CsCaAlTe3 in Cmcm by r2SCAN+rVV10 -> density 4.32 g/cm³, energy above competing phases 27 meV/atom, cohesive energy 3.66 eV/atom
Hf3Ti3BTe2 in P-62m by DFT-r2SCAN -> density 9.68 g/cm³, energy above competing phases 69 meV/atom, cohesive energy 5.40 eV/atom, states at Fermi level 0.87 per eV per atom
scandium digermanide (ScGe2) in Cmcm, (151) facet by DFT-r2SCAN -> work function 3.64 eV
Cs2SbOF5 in Cm by an optimally tuned hybrid (PBE-based, with a spin-orbit correction) -> theoretical excess of the least direct gap over the band gap, by the optimally tuned hybrid 0.00 eV
NdAsSe in Pnma by r2SCAN+rVV10 -> mean surface energy of the equilibrium shape 0.79 J/m², share of the equilibrium shape on its main form of face 50 %, flatness of the equilibrium shape 1.53, elongation of the equilibrium shape 1.01, sphericity of the equilibrium shape 0.87, formation energy of a 5 nm particle -1.557 eV per atom
CdZn2MnN16H32Cl8 in P2/m by DFT-HSE06 -> theoretical band gap 4.88 eV
Mg3RuGa2 in Immm by DFT-r2SCAN -> magnetic moment 0.00 μB per atom
LiVO3 in P21/c by r2SCAN+U -> density 3.01 g/cm³, energy above competing phases -6 meV/atom; vs observed: LiVO3 (C2/c): density = 3.005 g/cm³ (single crystal, Archimedes)
Cu2Sc2O5 in Pna21, (010) surface by DFT-r2SCAN -> surface energy 1.23 J/m²
CuInSi4P4 in P1 by DFT-HSE06 -> bulk modulus in HSE06 92 GPa, shear modulus in HSE06 57 GPa, Young's modulus in HSE06 142 GPa
NbW2B(120) slab in P4_2/n by DFT-r2SCAN -> surface energy 3.13 J/m²
Re10CoSi in Pmm2 by a learned potential, on a structure that the potential relaxed and DFT didn't -> volume by a learned potential, on a structure that it relaxed and DFT didn't 14.10 Å³ per atom, formation energy by a learned potential, on a structure that it relaxed and DFT didn't -0.010 eV per atom, energy above rivals by a learned potential, on a structure that it relaxed and DFT didn't 83 meV per atom